r2SCAN+rVV10 run on amorphous SiO2 with 4.1 OH groups/nm², F atom (in a molecule with no bond to the surface; bonded to Cl) of intact adsorbed ClF3, 0.69 nm⁻² coverage (remark: one small patch, and a learned potential made the glass; the surface is metastable, as it has a lower form) finished: r(F-Cl) = 1.62 angstrom, vertical distance above the highest heavy atom of the adsorbate-free surface = -0.7 angstrom